Simulation summary

Crystal & Space group & Case & Functional & Remark & Result \\
\hline
Li2GeS3 & Cc & - & PBEsol+D3(BJ) & - & cell volume per atom 19.4 A^3/atom \\
N$_{4}$TiV$_{2}$Zr & P2/m, #10 & biaxially strained by +2.4% in the (001) plane, cell otherwise fixed & PBE & doubtful & calculated energy gap 0.00 eV \\
Al$_{2}$GaN$_{3}$ & Cm, #8 & ordering with Cm symmetry, 39% of pairs unlike & PBE & - & ρ$_{calc}$ 4.164 g/cm3; mean nearest-neighbor separation 1.912 Å; a-axis lattice constant 11.57 Å; b-axis length 3.159 Å; c 7.479 Å; β angle of the conventional unit cell 104.8 deg \\
In$_{3}$P$_{2}$Sb & Imm2, #44 & - & PBEsol & - & Debye temperature derived from elastic moduli 251.7 K \\